Calculations on the reaction O-[C4H12NSi]* + Hf(OiPr)4 → O-Hf(OiPr)3* + [C4H12NSi]OiPr (Hf(OiPr)4 = tetraisopropoxohafnium) at a full inhibitor layer of bis(dimethylamino)dimethylsilane (bound by SiMe2(NMe2)2 + H* → SiC4H12N* + C2H7N; 2.1 per nm²) on OH-terminated amorphous SiO2 (4.1 OH nm⁻²) (1.45 nm² surface unit cell) with HSE06-D3(BJ)//r2SCAN+rVV10 (remark: not checked against measurements; an unconfirmed saddle; one patch of a glass that a learned potential made; the slab has a lower form) yield a TS energy relative to separated reactants of 0.84 eV and an activation barrier from the adsorbed state of 1.85 eV.